DFT results

| formula | space group | method | result |
|---|---|---|---|
| N₂TiY₂ | No. 139 | DFT (r2SCAN) | density 5.37 g/cm³; energy above competing phases 68 meV/atom; cohesive energy 6.04 eV/atom; states at Fermi level 0.45 per eV per atom |
| Sc2Mn3Ru | P63/mmc | DFT (r2SCAN) | shear modulus 56 GPa; Young's modulus 141 GPa |